DFT results

Sr2TbCu2GaO7 (Ima2); r²SCAN; CBM effective mass 1.00 mₑ
Ag2MgGeS4 (I-4); r²SCAN; CBM effective mass 0.24 mₑ